Computed values

## Sr2Bi2CuTi3O12 (C2)
r²SCAN results
remark: the magnetic order is undecided
largest site-resolved magnetic moment: 0.68 Bohr magnetons
spontaneous magnetization: 0.05 T
E(lowest non-FM order) − E(FM): 0.0 meV per magnetic atom